Computed values

We ran PBEsol ΔSCF on r2SCAN+rVV10 geometries on a surface Zn atom (bonded to 4 O; 1.3 Å below the adsorbate-free surface's top heavy atom; one of 2 alike) beside intact adsorbed acetic acid on hydroxyl-terminated wurtzite ZnO(0001) with bridging OH at a surface density of 5.6 nm⁻² (θ = 0.92 nm⁻²) (remark: the slab has an unscreened polarization field; the slab's own field lowers the top's lines by roughly 0.2 eV against the substrate's; at best metastable, as a reacted form is lower; a bond of the surface opens) and found that its Zn 2p3/2 BE shift from the substrate signal is 0.36 eV. When a surface Zn atom (bonded to 3 O, and to O of the adsorbate; 1.6 Å below the adsorbate-free surface's top heavy atom) beside intact adsorbed W(CO)6 on InGaZnO4 (amorphous, bare surface) (θ = 0.86 nm⁻²) is calculated with r2SCAN ΔSCF on r2SCAN+rVV10 geometries (remark: its lab check passed, but had no case like this; one small patch, and a learned potential made the glass; a bond of the surface opens), the Zn 2p3/2 BE shift from the substrate signal is 0.30 eV, the initial-state component of the Zn 2p3/2 binding energy shift with respect to the substrate line is 0.15 eV and the final-state contribution to the Zn 2p3/2 core-level shift relative to the substrate peak is 0.15 eV.